Computed values

Compound & System & Method & Remark & E_seg at the most stable segregation site, relative to an interstitial site in bulk W (negative if bound) [eV] \\
\hline
B segregated to the Σ3(110) twist grain boundary of bcc W & area per solute atom of 0.85 nm² & r2SCAN & this method missed its lab check & -1.66 \\